First-principles data

diamond cubic Si, S_Si center, charge +1, spin 1/2, about Td symmetry, nucleus: Si with 4 Si at 2.36 to 2.37 Å, 5.87 Å from the atom with the most spin, mean of 12 alike by HSE06 hybrid DFT (remark: the isotropic part lacks core polarization) -> ²⁹Si A-tensor principal component of least magnitude -12.0 MHz, ²⁹Si hyperfine parameter A2 (principal values ordered by magnitude) -12.1 MHz, ²⁹Si A-tensor eigenvalue of greatest magnitude -13.2 MHz